Computed values

CuSbS2 in No. 156 / PET-OMat-S (machine-learned potential) / c11: 56.37 GPa / c12: 38.27 GPa / c13: 58.83 GPa / c33: 102.3 GPa / c44: -68.88 GPa
vacancy-ordered double perovskite Cs2SnCl6 in No. 225, -3% (001) biaxial strain, out-of-plane dimension fixed / CHGNet 0.3.0 (machine-learned potential) / strain energy per atom: 3.608 meV per atom / average in-plane stress (tensile positive): -0.622 GPa